Calculated properties

1. one Ta_Ti substitutional defect at 2.2 Å depth under the TiN(100) surface: r2SCAN+rVV10 on rescaled rev-vdW-DF2 geometries (remark: the same calculation in rev-vdW-DF2 missed its lab check on pure metals) Ta_Ti defect formation energy with chemical potentials from solid Ta and solid Ti 1.84 eV
2. monoclinic zirconium dioxide (P2₁/c), Se_O, on O bonded to 3 Zr at 2.09 Å on average, magnetization 0 μB per cell at charge 0 and 1 μB per cell at charge -1: hybrid DFT (HSE06) (remark: from an extrapolated curve; such barriers missed their lab check, and real ones can be far lower) classical barrier to electron trapping by the defect in charge state 0, from configuration-coordinate curves 0.07 eV, electron capture barrier from Marcus theory (initial charge state 0) 0.09 eV
3. amorphous In-Zn oxide (In:Zn = 1:5), Zn atom (bonded to 4 O; 3.04 Å from the defect) at interstitial H (charge -1; as a hydroxyl; nearest metals Zn at 2.3 Å, Zn at 2.5 Å, Zn at 2.5 Å, Zn at 2.5 Å and In at 2.8 Å): HSE06 on r2SCAN geometries (remark: such values missed their lab check; a learned potential made the glass; it may ionize in a larger cell; metals trap two of the electrons, and in HSE06 such forms are almost never as stable as charge +1; includes a lasting rearrangement of the glass) zinc-67 quadrupolar coupling C_Q 14.9 MHz
4. gaseous Te(NH2)(NHtBu), name: amido(tert-butylamido)tellurium: ωB97M-V//ωB97X-D3(BJ) (remark: not checked against measurements) IP_vert 8.01 eV, EA_ad 0.23 eV, vertical photodetachment energy of the anion 1.65 eV
5. hydroxylated α-Al2O3(0001), with 15.3 bridging OH per nm², band of the O-H stretch of OH bonded to two Al (one mode per cell) at the reacting site after the step O-H* + RuCp2 → O-Ru(C5H5)* + CpH, 1.4 nm² cell: DFT (PBEsol) (remark: the product may have lower forms) mean internuclear distance r of the bonds taking part in the stretch 0.972 angstrom
6. clean GaSb(110), etch step CH3Cl(g) → CH3 (on 1 Sb) + Cl (on 1 Ga) (CH3Cl breaking its C-Cl bond), cell area 1.58 nm²: rev-vdW-DF2//r2SCAN+rVV10 (remark: not checked against measurements) E_ads = E(surface + reactant) − E(surface) − E(reactant) -0.42 eV, reaction energy ΔEr (product relative to isolated reactants) -1.30 eV
7. the gas-phase ion-pair formation e⁻ + NiCl2(NHMe2) → NiCl(NHMe2)⁺ + Cl⁻ + e⁻: CCSD(T)//ωB97X-D3(BJ) (remark: not checked against measurements) reaction threshold energy from thermochemistry at 0 K 7.47 eV
8. 4H-silicon carbide (P6₃mc), Be_Si-Ge_Si associate, 4H polytype, charge -1, spin 1/2, on the hexagonal site of Si and the hexagonal site of Si, about C1 symmetry, nucleus: Si with 4 C at 1.86 to 1.90 Å, 1.86 Å from the atom with the most spin: hybrid DFT (HSE06) (remark: the isotropic part lacks core polarization) ²⁹Si HFC Axx (principal value of smallest magnitude) 25.7 MHz, ²⁹Si principal hyperfine coupling constant (intermediate in magnitude) 28.9 MHz, largest-magnitude principal component of A(²⁹Si) 30.7 MHz
9. regular Si-O bond near the Al₂O₃/4H-SiC(0001) interface, 0.0 Å into the amorphous Al2O3 from interface 1, the Si face, (0001), of 4H-SiC against Al2O3, total charge 0, reaction: Si-O + H2 → Si-H + H-O: RPBE (remark: one path at one site in one model; not checked against measurements) EIS relative to neutral site + H₂(g) 1.07 eV, ΔETS vs. neutral site + H₂(g) 3.27 eV, EFS − E(site⁰) − E(H₂, gas) 2.31 eV
10. Ga-Zn-O in the amorphous phase (Ga:Zn at. ratio 1:5), O atom (bonded to 4 Zn; 2.98 Å from the defect) at interstitial H (charge -1; as H on metal; nearest metals Zn at 1.6 Å, Zn at 1.7 Å, Zn at 3.1 Å, Zn at 3.5 Å and Ga at 3.5 Å): LAK on r2SCAN geometries (remark: such values missed their lab check; a learned potential made the glass; usually not the lowest form at this charge; includes a lasting rearrangement of the glass) ¹⁷O quadrupole coupling C_Q (eQV_zz/h) -1.97 MHz
11. gallium(III) arsenide, Ga_As-O_As associate, charge 0, spin 1/2, about C1 symmetry, nucleus: Ga with 3 As at 2.44 to 2.49 Å and 1 Ga at 2.50 Å, 2.5 Å from the atom with the most spin: hybrid DFT (HSE06) spin-up minus spin-down electron count in the atom's Voronoi cell 0.194 electrons, integrated s spin density inside the atomic PAW sphere 0.033 electrons, p-projected spin magnetization within the atom's PAW sphere 0.142 electrons, d-orbital spin population in the atom's PAW sphere 0.010 electrons
12. an extra Ag atom in amorphous SiBCN with 8% H, charge +1, Fermi level at mid-gap, mean over cells' lowest sites: DD-PBE0 on r2SCAN geometries (remark: not checked against measurements; the glass is a bond-switching model; the guest binds to a flaw of the glass in some cells; the glass settled further in some cells) E_sol vs. isolated Ag atom -1.50 eV